| crystal | symmetry | system | theory | remark | result |
|---|---|---|---|---|---|
| zinc-blende GaAs | F-43m | Y on Ga's site, neutral | HSE06 (partly with r²SCAN force constants) + T-matrix and Boltzmann transport | the same calculation in r2SCAN missed its lab check; from a small supercell, whose images affect the defect strongly | defect concentration for a 10% reduction in lattice thermal conductivity at 300 K 3.7e+18 cm^-3; defect concentration for a 50% reduction in lattice thermal conductivity at 300 K 9.8e+19 cm^-3 |
| MgO | Fm-3m | B on Mg's site, charge -1, B relaxed off the site, no free-carrier scattering | r²SCAN + T-matrix and Boltzmann transport | this method missed its lab check on dopants that give free carriers; the defect's scattering is probably a little low | defect concentration for a 10% reduction in lattice thermal conductivity at 300 K 1.8e+19 cm^-3; defect concentration for a 50% reduction in lattice thermal conductivity at 300 K 2.6e+20 cm^-3 |
| c-boron arsenide | - | H atom occupying an As lattice site, q = -1, S = 1/2, H relaxed off-site, no electron-phonon scattering | HSE06 (partly with r²SCAN force constants) + T-matrix and Boltzmann transport | the same calculation in r2SCAN missed its lab check on dopants that give free carriers; leaves out scattering by the defect's spin or reorientation | defect concentration for a 10% reduction in lattice thermal conductivity at 300 K 2.9e+17 cm^-3; defect concentration for a 50% reduction in lattice thermal conductivity at 300 K 2.9e+18 cm^-3 |
| C (carbon) | Fd3̄m, #227 | substitutional Li, q = +1, spin moment 2 μB, Li relaxed off-site, without phonon-carrier scattering | PBEsol (partly with r²SCAN force constants) + T-matrix and Boltzmann transport | the same calculation in r2SCAN missed its lab check on dopants that give free carriers; leaves out scattering by the defect's spin or reorientation; from a small supercell, whose images affect the defect strongly; rough, as a distortion around the defect is nearly unstable | defect concentration for a 10% reduction in lattice thermal conductivity at 300 K 1.7e+18 cm^-3; defect concentration for a 50% reduction in lattice thermal conductivity at 300 K 2.3e+19 cm^-3 |
| zinc-blende AlAs | F-43m | Si on Al's site, charge +1, no free-carrier scattering | HSE06 (partly with r²SCAN force constants) + T-matrix and Boltzmann transport | the same calculation in r2SCAN missed its lab check on dopants that give free carriers; the defect's scattering is probably a little low | defect concentration for a 10% reduction in lattice thermal conductivity at 300 K 2.7e+19 cm^-3; defect concentration for a 50% reduction in lattice thermal conductivity at 300 K 4.6e+20 cm^-3 |
| B3 aluminum antimonide | - | interstitial H, q = -1, no scattering by free electrons or holes | HSE06 (partly with r²SCAN force constants) + T-matrix and Boltzmann transport | the same calculation in r2SCAN missed its lab check on dopants that give free carriers; the defect's scattering is probably a little low; rough, as an atom is too loosely held to be harmonic | defect concentration for a 10% reduction in lattice thermal conductivity at 300 K 4e+18 cm^-3; defect concentration for a 50% reduction in lattice thermal conductivity at 300 K 5.6e+19 cm^-3 |
| α-gallium oxide | - | oxygen vacancies, neutral charge state, isotropic average | HSE06 (partly with r²SCAN force constants) + T-matrix and Boltzmann transport | the same calculation in r2SCAN missed its lab check; may not be converged in the phonon mesh; the change in the bonds probably reaches beyond the atoms calculated; a lower structure may have been missed; this charge state may not be the stable one | defect concentration for a 10% reduction in lattice thermal conductivity at 300 K 7.1e+19 cm^-3 |
| rutile tin dioxide | - | tin vacancies, direction-averaged, defect charge -4, carrier-phonon scattering not included | r²SCAN + T-matrix and Boltzmann transport | this method missed its lab check on dopants that give free carriers; the defect's scattering is probably a little low; the change in the bonds probably reaches beyond the atoms calculated; a lower structure may have been missed; this charge state may not be the stable one | defect concentration for a 10% reduction in lattice thermal conductivity at 300 K 8.3e+18 cm^-3; defect concentration for a 50% reduction in lattice thermal conductivity at 300 K 1.1e+20 cm^-3 |
| 4H-silicon carbide | - | In atom occupying a C lattice site, 4H, C(h) site, charge state +2, 3 unpaired electrons, free-carrier scattering neglected, directionally averaged | PBEsol (partly with r²SCAN force constants) + T-matrix and Boltzmann transport | the same calculation in r2SCAN missed its lab check on dopants that give free carriers; the defect's scattering is probably a little low; leaves out scattering by the defect's spin or reorientation; from a small supercell, whose images affect the defect strongly | defect concentration for a 10% reduction in lattice thermal conductivity at 300 K 2.6e+18 cm^-3; defect concentration for a 50% reduction in lattice thermal conductivity at 300 K 3.8e+19 cm^-3 |
| zinc-blende BP | F-43m | interstitial Si, charge +2, no free-carrier scattering | PBEsol (partly with r²SCAN force constants) + T-matrix and Boltzmann transport | the same calculation in r2SCAN missed its lab check on dopants that give free carriers; from a small supercell, whose images affect the defect strongly; the force constants are rough | defect concentration for a 10% reduction in lattice thermal conductivity at 300 K 2.7e+18 cm^-3; defect concentration for a 50% reduction in lattice thermal conductivity at 300 K 4.9e+19 cm^-3 |
| alpha-alumina | - | Fe atom occupying an Al lattice site, q = +2, S = 3/2, without phonon–carrier scattering, orientational average | r²SCAN + T-matrix and Boltzmann transport | this method missed its lab check on dopants that give free carriers; the defect's scattering is probably a little low; leaves out scattering by the defect's spin or reorientation | defect concentration for a 10% reduction in lattice thermal conductivity at 300 K 6e+19 cm^-3 |
| wurtzite aluminum nitride | - | interstitial Ta, direction-averaged, defect charge +5, carrier-phonon scattering not included | r²SCAN + T-matrix and Boltzmann transport | this method missed its lab check on dopants that give free carriers; the defect's scattering is probably a little low | defect concentration for a 10% reduction in lattice thermal conductivity at 300 K 1.3e+18 cm^-3; defect concentration for a 50% reduction in lattice thermal conductivity at 300 K 1.8e+19 cm^-3 |
| zinc-blende InP | F-43m | H on P's site, charge +2, H relaxed off the site, no free-carrier scattering | r²SCAN + T-matrix and Boltzmann transport | this method missed its lab check on dopants that give free carriers; the defect's scattering is probably a little low | defect concentration for a 10% reduction in lattice thermal conductivity at 300 K 4.5e+17 cm^-3; defect concentration for a 50% reduction in lattice thermal conductivity at 300 K 1.1e+19 cm^-3 |
| ZnInGaO₄ (indium gallium zinc oxide) | R3m, #160 | Nb atom occupying a Zn lattice site, orientationally averaged, ordered configuration, +3 charge state, without scattering by free carriers | r²SCAN + T-matrix and Boltzmann transport | this method missed its lab check on dopants that give free carriers; the defect's scattering is probably a little low; the real, disordered material conducts heat much less well | defect concentration for a 10% reduction in lattice thermal conductivity at 300 K 1.8e+19 cm^-3; defect concentration for a 50% reduction in lattice thermal conductivity at 300 K 4.1e+20 cm^-3 |
| cubic boron nitride | - | Al atom occupying a B lattice site, charge-neutral | PBEsol (partly with r²SCAN force constants) + T-matrix and Boltzmann transport | the same calculation in r2SCAN missed its lab check | defect concentration for a 10% reduction in lattice thermal conductivity at 300 K 5.7e+18 cm^-3; defect concentration for a 50% reduction in lattice thermal conductivity at 300 K 1.2e+20 cm^-3 |
| zinc-blende AlP | F-43m | interstitial Cu, charge +1, no free-carrier scattering | r²SCAN + T-matrix and Boltzmann transport | this method missed its lab check on dopants that give free carriers; the defect's scattering is probably a little low | defect concentration for a 10% reduction in lattice thermal conductivity at 300 K 3.3e+18 cm^-3; defect concentration for a 50% reduction in lattice thermal conductivity at 300 K 7.6e+19 cm^-3 |
| wurtzite GaN | P63mc | Sc on Ga's site, neutral, averaged over directions | PBEsol (partly with r²SCAN force constants) + T-matrix and Boltzmann transport | the same calculation in r2SCAN missed its lab check; from a small supercell, whose images affect the defect strongly | defect concentration for a 10% reduction in lattice thermal conductivity at 300 K 2.7e+19 cm^-3; defect concentration for a 50% reduction in lattice thermal conductivity at 300 K 3.4e+20 cm^-3 |
| β-silicon nitride | P6₃/m, #176 | La atom occupying a Si lattice site, orientationally averaged, -1 charge state, La displaced on relaxation into an interstitial–vacancy-like pair, without phonon–carrier scattering | PBEsol (partly with r²SCAN force constants) + T-matrix and Boltzmann transport | the same calculation in r2SCAN missed its lab check on dopants that give free carriers; the defect's scattering is probably a little low; this method makes the pure crystal's conductivity far too high; a defect's relative effect may be much too large | defect concentration for a 10% reduction in lattice thermal conductivity at 300 K 2.4e+18 cm^-3; defect concentration for a 50% reduction in lattice thermal conductivity at 300 K 3.1e+19 cm^-3 |
| wurtzite InN | P63mc | O on N's site, charge +1, no free-carrier scattering, averaged over directions | PBEsol (partly with r²SCAN force constants) + T-matrix and Boltzmann transport | the same calculation in r2SCAN missed its lab check on dopants that give free carriers; the defect's scattering is probably a little low; the host's gap nearly or wholly closes in this functional | defect concentration for a 10% reduction in lattice thermal conductivity at 300 K 5.2e+19 cm^-3; defect concentration for a 50% reduction in lattice thermal conductivity at 300 K 7.8e+20 cm^-3 |